C2 Ni1 Th2 [I4/mmm]
functional: r2SCAN+rVV10
computed band gap: 0.00 eV